Calculated properties

formula  symmetry  system  functional  result
Be4LiP3  Cmcm  -  r2SCAN  density 2.12 g/cm^3; energy above the lowest-energy combination of other phases -6 meV per atom; E_coh per atom 3.83 eV/atom
Ti2Au5As2  C2/m  -  r²SCAN+rVV10  density 12.59 g/cm^3; energy above the lowest-energy combination of other phases 281 meV per atom; E_coh per atom 4.09 eV/atom; Fermi-level density of states 0.35 per eV per atom
CoMgO2  P3m1  -  r²SCAN+U  density 4.03 g/cm^3; energy above the lowest-energy combination of other phases 61 meV per atom
magnesium scandium sulfide  Fd-3m  -  r2SCAN  density 2.66 g/cm^3; energy above the lowest-energy combination of other phases -14 meV per atom; E_coh per atom 5.15 eV/atom
Ag3VO4  R3m  -  r2SCAN  density 6.16 g/cm^3; energy above the lowest-energy combination of other phases 31 meV per atom
niobium monofluoride  P-1  -  r2SCAN  density 6.22 g/cm^3; energy above the lowest-energy combination of other phases 90 meV per atom; E_coh per atom 5.68 eV/atom; Fermi-level density of states 0.35 per eV per atom
MoY3N5  P63mc  -  r2SCAN  density 5.27 g/cm^3; energy above the lowest-energy combination of other phases 10 meV per atom; E_coh per atom 6.14 eV/atom
Bi2Au4S  Pm  -  r²SCAN+rVV10  density 12.96 g/cm^3; energy above the lowest-energy combination of other phases 45 meV per atom; E_coh per atom 3.41 eV/atom; Fermi-level density of states 0.23 per eV per atom
Cd3TeO5  P21  -  r²SCAN+rVV10  density 7.29 g/cm^3; energy above the lowest-energy combination of other phases 52 meV per atom; E_coh per atom 3.57 eV/atom
ZrRuO4  Pca21  -  r2SCAN  density 6.42 g/cm^3; energy above the lowest-energy combination of other phases 68 meV per atom; E_coh per atom 6.29 eV/atom; Fermi-level density of states 0.15 per eV per atom
MoIn2O6  P212121  -  r2SCAN  density 6.33 g/cm^3; energy above the lowest-energy combination of other phases 63 meV per atom; E_coh per atom 4.96 eV/atom
ZrNi2ZnO5  P3  -  r²SCAN+U  density 6.09 g/cm^3; energy above the lowest-energy combination of other phases 92 meV per atom
Li3B4O6N  Cc  -  r2SCAN  density 3.03 g/cm^3; energy above the lowest-energy combination of other phases 114 meV per atom; E_coh per atom 5.95 eV/atom
BiAl2Rh2  C2/m  spin-restricted  r²SCAN+rVV10  density 8.91 g/cm^3; E_coh per atom 5.23 eV/atom; Fermi-level density of states 0.223 per eV per atom
Pt3C  P21/m  -  r2SCAN  density 17.87 g/cm^3; energy above the lowest-energy combination of other phases 69 meV per atom; E_coh per atom 6.09 eV/atom; Fermi-level density of states 1.28 per eV per atom
RuPdYO5  Pnnm  -  r2SCAN  density 6.51 g/cm^3; energy above the lowest-energy combination of other phases 126 meV per atom; E_coh per atom 5.34 eV/atom